Calculated properties

* W$_{2}$Si (space group I4/mcm, #140), neutral Si vacancy, 24-atom cell: MS-PBEl density of electronic states g(E) within roughly 0.4 eV on either side of the Fermi level 0.621 states/eV per atom
* (11$\bar{2}$0)-oriented Au$_{2}$InSb surface (space group R$\bar{3}$m, #166), 4.2 Å film: PBEsol+D3 vacuum work function 4.05 eV
* SnIn$_{5}$Ag$_{3}$ (space group Cm, #8), neutral antisite Ag on the In sublattice (site 3 of 5), 27-atom cell: LDA density of electronic states g(E) within roughly 0.4 eV on either side of the Fermi level 0.398 states/eV per atom
* AlRu$_{6}$Nb$_{2}$Ti$_{3}$ (space group Pmm2, #25), neutral Ti vacancy (next to 1 Al, 1 Nb, 8 Ru and 4 Ti), 24-atom cell, from the pure elements: r2SCAN defect formation enthalpy ΔH$_{f}$ 3.57 eV